As1 O16 P2 Sb1 Sc4 (Immm) was studied in vdW-DF3-opt1 (remark: doubtful: it includes the strain energy of another functional's geometry), where its ΔE_mix vs. Cmmm Sc2PSbO8 and Cmmm Sc2PAsO8 equals 3.659 meV atom⁻¹.